DFT results

According to N12, CaMnF6 in R-3m (remark: without LO-TO splitting) has an ω_max(Γ) of 638 cm-1. According to PBEsol, Tl2CdZnF6 in Fm-3m (remark: without LO-TO splitting) has an ω_max(Γ) of 488 cm-1. According to PBEsol, ScPt2Zn2Ga2 in R-3m (remark: without LO-TO splitting) has an ω_max(Γ) of 267 cm-1. According to PBEsol, Pt2AuZn3 in P4/mmm (at 1.5 GPa) (remark: without LO-TO splitting) has an ω_max(Γ) of 217 cm-1.